Computed values

a mean-field microkinetic model on rev-vdW-DF2 (worse than guessing on published processes) run on NiSi-on-NiSi(111) thermal ALD (Ni/Si-terminated starting surface, Ni(PF3)4 pulse then SiH4 pulse), doses: 10 Pa for 2 s then 100 Pa for 10 s, with 5 s purges (remark: this model missed its lab check; no growth of NiSi; that may be false, as this functional puts deposition too far uphill) finished: net growth per cycle (GPC) of Ni at 100 °C = 0.00 atoms/nm², net growth per cycle (GPC) of Si at 100 °C = 0.00 atoms/nm², net growth per cycle (GPC) of Ni at 200 °C = 0.00 atoms/nm², net growth per cycle (GPC) of Si at 200 °C = 0.00 atoms/nm², net growth per cycle (GPC) of Ni at 300 °C = 0.00 atoms/nm², net growth per cycle (GPC) of Si at 300 °C = 0.00 atoms/nm²
a mean-field microkinetic model on rev-vdW-DF2 (worse than guessing on published processes) run on thermal ALD of NiSi2 on Si-terminated NiSi2(111) using Ni(PF3)4 and then SiH2Cl2, doses: 10 Pa for 2 s then 100 Pa for 10 s, with 5 s purges (remark: this model missed its lab check; no growth of NiSi2; that may be false, as this functional puts deposition too far uphill; not yet steady) finished: net growth per cycle (GPC) of Ni at 300 °C = 0.00 atoms/nm², net growth per cycle (GPC) of Si at 300 °C = 0.00 atoms/nm²
a mean-field microkinetic model on optB88-vdW//rev-vdW-DF2 (worse than guessing on published processes) run on thermal ALD of Ni2Si on Ni-terminated δ-Ni2Si(100) (axes b < a < c) from Ni(tmeda)Cl2, then SiH4, then H2, doses: 10 Pa for 2 s then 100 Pa for 10 s then 100 Pa for 10 s, with 5 s purges, tmeda: tetramethylethylenediamine (remark: this model missed its lab check; growth from the precursor alone may be false; the model has no sink for the precursor's carbon, so any that stays limits growth; some by-products' volatility is assumed; saturation is unsure, as dense layers rebuild the surface; unlimited, CVD-like growth from an endless supply of gas, off the film's composition; the amount may depend on the film's assumed reach) finished: net growth per cycle (GPC) of Ni at 300 °C = 44 atoms/nm², net growth per cycle (GPC) of Si at 300 °C = 89 atoms/nm²